When Pt2PdGa (P4/mmm, No. 123) is calculated with WC, the density of states within about 0.2 eV of the Fermi level is 0.515 states/eV per atom and the mean Fermi velocity is 6.265 10⁵ m/s.